Calculated properties

compound & symmetry & lab value & theory & calculated E$_g$ [eV] \\
\hline
Cs2PtAs2 & Cmcm & - & HSEsol & 1.48 \\
K$_2$Mn$_2$V$_9$O$_{17}$ & P1 & - & r2SCANh & 0.94 \\
Sr$_2$CaGeH$_2$ & Cmcm & - & r2SCANh & 1.10 \\
ReIrSi$_2$ & P2$_1$ & - & HSE & 0.16 \\
Tl$_2$PtSe$_2$ & Pbam & - & HSE & 0.32 \\
KHS & P2$_1$/m & - & HSE & 4.44 \\
TiO$_2$(B) & C2/m & band gap = 3.0 eV (TiO2 (B), n-type) & r²SCAN & 3.08 \\
C15 Laves phase BaPt$_2$ & - & - & GGA-PBE & 0.00 \\